r2SCAN+rVV10 shifted to the HSE06 gap run on Fr2P2S6 (Immm) finished: index of refraction along a at a wavelength of 589 nm = 2.15, refractive index n along [010] at λ = 589 nm = 1.94, n_c(589 nm) = 2.14
r2SCAN+rVV10 shifted to the HSE06 gap run on C9H13N3OSSn (P2_1) finished: refractive index n along [010] at λ = 589 nm = 1.59, index of refraction at 589 nm for light polarized 32° from the c-axis = 1.87, RI at 589 nm (vibration direction 41° from a) = 2.08
r2SCAN+rVV10 shifted to the HSE06 gap run on BaSr2Po3 (P-3m1) finished: n(E ⊥ c) at 589 nm = 2.86, n_c(589 nm) = 2.88
r2SCAN shifted to the HSE06 gap run on ferroelectric orthorhombic HfO2 finished: index of refraction along a at a wavelength of 589 nm = 2.10, refractive index n along [010] at λ = 589 nm = 2.16, n_c(589 nm) = 2.11 [measured: HfO2 (phase not stated): refractive index 1.95 (infrared)]
r2SCAN+U shifted to the HSE06 gap run on FrMn2O4 (P-1) finished: RI at 589 nm (close to the ab-plane normal) = 1.97, index of refraction at 5° to the b-axis for a wavelength of 589 nm = 2.34, index of refraction along a at a wavelength of 589 nm = 2.52
r2SCAN shifted to the HSE06 gap run on Ba6Mg7H26 (Immm) finished: index of refraction along a at a wavelength of 589 nm = 2.05, refractive index n along [010] at λ = 589 nm = 2.04, n_c(589 nm) = 2.04
r2SCAN shifted to the HSE06 gap run on CaNp4O12 (C2/m) finished: RI at 589 nm (vibration direction 56° from a) = 2.18, refractive index n along [010] at λ = 589 nm = 2.27, index of refraction at 589 nm for light polarized 13° from the c-axis = 2.37
r2SCAN shifted to the HSE06 gap run on SbPO4 (Cmcm) finished: index of refraction along a at a wavelength of 589 nm = 1.99, refractive index n along [010] at λ = 589 nm = 1.90, n_c(589 nm) = 1.93
r2SCAN shifted to the HSE06 gap run on K2Mo2O3(O2)4·4H2O (P-1) finished: index of refraction at 589 nm for light polarized 50° from the c-axis = 1.74, index of refraction at 589 nm for light polarized 40° from the c-axis = 1.77, index of refraction at 32° to the b-axis for a wavelength of 589 nm = 1.80
r2SCAN shifted to the HSE06 gap run on beta-Zn3(PO4)2 (P21/c) finished: index of refraction at 589 nm for light polarized 7° from the c-axis = 1.68, principal refractive index at 589 nm (axis close to the bc-plane normal) = 1.69, refractive index n along [010] at λ = 589 nm = 1.70
r2SCAN+U shifted to the HSE06 gap run on ZnMnO2 (I-42d) finished: n(E ⊥ c) at 589 nm = 2.18, n_c(589 nm) = 2.15
r2SCAN+rVV10 shifted to the HSE06 gap run on C12H8CdN8S2 (P-1) finished: index of refraction at 33° to the b-axis for a wavelength of 589 nm = 1.63, index of refraction at 589 nm for light polarized 34° from the c-axis = 1.85, RI at 589 nm (vibration direction 39° from a) = 2.23